Task: estimate the SCAN+rVV10 result for Sc2HfInC in P4/mmm.
Answer: calculated VBM–CBM gap 0.0 eV

Task: estimate the EAM (force field) result for Ti4AuAg in P4/mmm (remark: doubtful: it relaxed to a cell whose proportions differ from the given one's by over 8%; without LO-TO splitting).
Answer: maximum zone-center phonon frequency (no LO-TO splitting) 249 1/cm

Task: estimate the hybrid DFT (HSE06) result for Ca4OS3 in Pmn21 (+1.2% shear strain between [100] and [010]).
Answer: minimum optical phonon frequency ω_min at the Γ point (imaginary modes negative) 48.43 1/cm

Q: What does DFT-PBEsol give for MgCuZn in I4mm?
A: The minimum optical phonon frequency ω_min at the Γ point (imaginary modes negative) is 163.6 1/cm.

Q: What does OFR2 give for Sr2TiGeO6 in Fm-3m?
A: The hole effective mass (harmonic mean over directions) is 1.079 mₑ.

Task: estimate the DFT-PBEsol result for ZnZrRuRh in F-43m.
Answer: elastic constant C44 87.70 GPa, ħω_p (directional average) 4.957 eV, product of resistivity and electron mean free path, averaged over directions 9.637 10⁻¹⁶ Ω m², Poisson's ratio ν_H in the Hill approximation 0.334, longitudinal acoustic velocity (polycrystalline average) 5.436 km/s and transverse sound velocity v_t of the polycrystalline aggregate 2.716 km/s

Task: estimate the hybrid DFT (HSE06) result for TiOsIrIn in F-43m (remark: doubtful: it includes the strain energy of another functional's geometry).
Answer: formation energy -0.6 eV per atom

Task: estimate the DFT-PBEsol result for Ta2Pt in I4/mmm (remark: without LO-TO splitting).
Answer: maximum zone-center phonon frequency (no LO-TO splitting) 180 1/cm